| Crystal | Symmetry | System | Method | Remark | Result |
|---|---|---|---|---|---|
| CoFeO4 | P2/m | - | optB88-vdW | - | electronic density of states near the Fermi level (within about 0.2 eV) 0.673 states/eV per atom; spin polarization near the Fermi level -71.14 %; highest spin moment of any atom 2.038 μ_B |
| ordered Cd0.4Zn0.6S0.8Se0.2 | R3m | neutral native selenium interstitial (Se_i), 40-atom cell, from the pure elements | r2SCAN+D4 | - | ΔE_f 1.99 eV |
| InBAl2Sb3P | Amm2 | - | LDA | - | theoretical E_g 0.00 eV |
| FeCo(010) | P2_1/m | 6.0 Å film | PBE | - | workfunction 4.81 eV |
| RhMn | - | (110) slab, about 8 Å thick, with Re for the outermost Mn | LDA (VWN) | - | electronic density of states near the Fermi level (within about 0.2 eV) 1.337 states/eV per atom; spin polarization near the Fermi level 12.74 %; highest spin moment of any atom 2.542 μ_B |
| Sb2GaP2As | Cm | isolated sheet, 1 layer | r2SCAN+rVV10 | doubtful | electron affinity (EA) 3.73 eV |
| Sc2CdO4 | R3m | - | MACE-MPA-0 (machine-learned potential) | - | volume per atom 13.9 Å³ per atom |
| ordered GeAs0.5P0.5 | Cm | - | PET-OMAD-S+D3(BJ) (machine-learned potential) | without LO-TO splitting | highest optical phonon frequency at Γ 343 1/cm |
| NiPtSi2(110) | P4mm | 4.6 Å film | vdW-DF2 | - | electronic density of states near the Fermi level (within about 0.2 eV) 0.229 states/eV per atom |
| AgLiF4(001) | P2_1/c | 12.1 Å film | HSE06@PBE | - | theoretical smallest direct gap 2.681 eV |
| Cu2NiCo | P4mm | gold dopant on a copper site (Au_Cu) (next to 8 Cu and 4 Ni), under -3.6% of biaxial strain in the (001) plane, 1 in 18 | r2SCAN | doubtful: it includes the strain energy of another functional's geometry | ΔE_sub 0.64 eV |
| ScGa2N3 | P6_3mc | - | HSE06 | - | theoretical largest E_g near the Fermi energy 3.237 eV; theoretical energy gap between occupied and unoccupied states 3.237 eV |